Simulation summary

cubic Y2O3 (space group Ia-3), Cl migration by the interstitial mechanism, path: the lowest for long-range travel, charge +1 by PBEsol (remark: a rival form or path lies close; not checked against measurements) → lowest eigenvalue of the saddle-point elastic dipole tensor relative to the orientation-averaged ground state (positive for lattice expansion) -5.8 eV, middle principal value of the elastic dipole difference between the transition state and the orientational average of the ground state, positive for expansion -1.9 eV, ΔP_max, largest principal elastic dipole of the transition state after subtracting the orientation-averaged ground-state dipole (positive for dilatation of the crystal) 2.8 eV